1. adsorbate-free GaAs(110), reaction Zn (adatom) + Ga (top layer) → Zn (top layer) + Ga (adatom) (incorporation of an adatom), 1.35 nm² supercell: r2SCAN+rVV10 mean length of the Zn atom's bonds to the host (as an adatom) 2.52 Å, mean length of the Zn atom's bonds to the host (in the top layer) 2.45 Å